ordered NaTa<sub>0.5</sub>Nb<sub>0.5</sub>O<sub>3</sub> [#148] / DFT-PBE (remark: doubtful) / directional harmonic mean hole mass ⟨1/m<sub>h</sub>*⟩⁻¹: 3.423 mₑ
ordered Zr<sub>0.5</sub>Ti<sub>0.5</sub>N [#123] / rSCAN / theoretical energy band gap: 0.00 eV